First-principles data

Hf2MnSi2 (C2/m) | DFT-r2SCAN | mean E_vac for a set of vacancies 1.84 eV
Dy5Co2Ru (I4/mcm) | DFT-r2SCAN | mean E_vac for a set of vacancies 1.23 eV
Th3Pd2Ge4 (C2/m) | DFT-r2SCAN | mean E_vac for a set of vacancies 1.52 eV
Ru3Pt (Pm-3m) | DFT-r2SCAN | mean E_vac for a set of vacancies 2.15 eV
LaIrCu (Imma) | DFT-r2SCAN | mean E_vac for a set of vacancies 0.98 eV
Hf6Ni16Si7 (Fm-3m) | DFT-r2SCAN | mean E_vac for a set of vacancies 1.94 eV
PrCu2Ge2 (I4/mmm) | DFT-r2SCAN | mean E_vac for a set of vacancies 1.53 eV
Sr2Rh3Zn (R-3m) | DFT-PBEsol | mean E_vac for a set of vacancies 1.41 eV
TaPt2Cu (Pmmn) | DFT-r2SCAN | mean E_vac for a set of vacancies 1.66 eV
NbPd2 (Immm) | DFT-r2SCAN | mean E_vac for a set of vacancies 2.02 eV
FeCo6Al5 (Cmmm) | DFT-r2SCAN | mean E_vac for a set of vacancies 1.56 eV
Cu3Si (P63/mmc) | DFT-r2SCAN | mean E_vac for a set of vacancies 0.69 eV
ScGe (Cmcm) | DFT-r2SCAN | mean E_vac for a set of vacancies 1.78 eV
Cu7Ge3 (C2/m) | DFT-r2SCAN | mean E_vac for a set of vacancies 0.13 eV
YFeSi3 (I4mm) | DFT-r2SCAN | mean E_vac for a set of vacancies 1.72 eV
Pd3Au2 (C2/m) | DFT-r2SCAN | mean E_vac for a set of vacancies 1.13 eV
Sr7Au5 (C2/m) | DFT-r2SCAN | mean E_vac for a set of vacancies 0.91 eV
Mn2Ga2Ge (C2/m) | DFT-r2SCAN | mean E_vac for a set of vacancies 0.69 eV
La4PtCu3 (Pmm2) | DFT-r2SCAN | mean E_vac for a set of vacancies 1.24 eV
Hf3Nb2Al3 (P63/mcm) | DFT-r2SCAN | mean E_vac for a set of vacancies 2.93 eV
Hf2NbMn3 (P63/mmc) | DFT-r2SCAN | mean E_vac for a set of vacancies 2.75 eV
Fe3PtSb8 (P2/m) | DFT-r2SCAN | mean E_vac for a set of vacancies 1.95 eV
Sc2Si (I4/mcm) | DFT-r2SCAN | mean E_vac for a set of vacancies 1.92 eV
MgCu4In (F-43m) | DFT-r2SCAN | mean E_vac for a set of vacancies 1.17 eV
CoCu3Al4 (Im-3m) | DFT-r2SCAN | mean E_vac for a set of vacancies 0.26 eV
Y6MnBi2 (P-62m) | r2SCAN+rVV10 | mean E_vac for a set of vacancies 1.72 eV
Zr11Co4Al9 (Cmmm) | DFT-r2SCAN | mean E_vac for a set of vacancies 1.25 eV
Mn5GeSi2 (Amm2) | DFT-r2SCAN | mean E_vac for a set of vacancies 1.42 eV
C15 LaNi2 (Fd-3m) | DFT-r2SCAN | mean E_vac for a set of vacancies 0.57 eV
Mn5Co2 (R-3m) | DFT-r2SCAN | mean E_vac for a set of vacancies 1.38 eV
ThMn4Al8 (I4/mmm) | DFT-r2SCAN | mean E_vac for a set of vacancies 1.64 eV
La3CoGe3 (C2/m) | DFT-r2SCAN | mean E_vac for a set of vacancies 1.55 eV